Simulation summary

At the r2SCAN level, Na₇O₆P (Ibam) shows a distance to the next valence band of 0.00 eV.
According to r2SCAN, Mg2Pt4In3 (Cmce) has a states at Fermi level with spin-orbit coupling of 0.32 per eV per atom.
According to r2SCAN, W₂TlCsO₈ (P3̄m1) has an energy above hull of 66 meV/atom, a cohesive energy of 5.45 eV/atom, a density of 5.46 g/cm³ and a formation energy with spin-orbit coupling of -1.978 eV/atom.
At the r2SCAN level, ZnPt₁₄Pd (Amm2) shows a mean Bader charge (Pd) of 0.08 e, a mean Bader charge (Pt) of -0.06 e and a mean Bader charge (Zn) of 0.79 e.
According to r2SCAN, Ta₇DyO₁₉ (P6̄c2) has a volume of 12.3 Å³/atom.
According to r2SCAN+rVV10, AuLaS₂ (P2₁/m) has a mean electron mass of 0.48 m_e.
At the r2SCAN+U level, V₄CaO₈ (C2/m) shows a shear modulus of 45.1 GPa, a Young's modulus of 116 GPa, a Poisson ratio of 0.28, a density of 3.75 g/cm³, a hydrostatic bulk modulus of 81.5 GPa and a universal anisotropy index of 2.3.
At the r2SCAN level, Cu₄ScY₅ (P4/mmm) shows a volume of 22.6 Å³/atom.